First-principles data

CuIrY2 (No. 225)
functional: DFT-r2SCAN
Re(ε) at 633 nm: -1.9
ε_2 at 633 nm: 9.5

AcReH9 (P63/mmc)
functional: DFT-r2SCAN
Re(ε) at 633 nm: 5.4
ε_2 at 633 nm: 3.3

Ta2Au (I4/mmm)
functional: DFT-r2SCAN
Re(ε) at 633 nm: -1.4
ε_2 at 633 nm: 22

iridium monoboride (IrB) (No. 194)
functional: DFT-r2SCAN
Re(ε) at 633 nm: 7.7
ε_2 at 633 nm: 14

La2YZrP4 (P2/m)
functional: DFT-r2SCAN
Re(ε) at 633 nm: 10
ε_2 at 633 nm: 9.3

Bi8Se3 (No. 166)
functional: r2SCAN+rVV10
Re(ε) at 633 nm: 14
ε_2 at 633 nm: 32

Ga4PdRh2Y (No. 166)
functional: DFT-r2SCAN
Re(ε) at 633 nm: -3.2
ε_2 at 633 nm: 14

BiIn2La (No. 123)
functional: r2SCAN+rVV10
Re(ε) at 633 nm: -15
ε_2 at 633 nm: 16

ZrHf3C2Se2 (No. 156)
functional: DFT-r2SCAN
Re(ε) at 633 nm: -2.4
ε_2 at 633 nm: 13

YPt3Al9 (R32)
functional: DFT-r2SCAN
Re(ε) at 633 nm: 12
ε_2 at 633 nm: 20

Ag5As (Cmmm)
functional: DFT-r2SCAN
Re(ε) at 633 nm: -11
ε_2 at 633 nm: 15

NbPd7 (I4/mmm)
functional: DFT-r2SCAN
Re(ε) at 633 nm: -11
ε_2 at 633 nm: 32